DFT results

At the DFT-r2SCAN level, Zr₁₀Co₉CuSn₂Bi₈ (P4̄, #81) (temperature: 300) shows a r2SCAN BTE lattice thermal conductivity along c at 300 K of 11.35 W/(m·K).
At the DFT-r2SCAN level, chalcopyrite BeGeN₂ (temperature: 300) shows a r2SCAN BTE lattice thermal conductivity along c at 300 K of 88.27 W/(m·K).